{"compound": "sodium strontium selenide Na2SrSe2", "space_group": "P-3m1, #164", "method": "PBEsol", "cell volume per atom [A^3/atom]": 27.0}